DFT results

formula & system & functional & remark & sole stable charge state within the InP band gap [e] \\
\hline
an In dangling bond (backed by two P and one O) with Ge in place of the In near the interface of Al2O3 on In-terminated InP(001) & 0.4 Å into the InP from interface 1, the upper cation-terminated (001) face of InP against Al2O3 & HISS & one site in one model; shallow levels aren't counted & 0.00 \\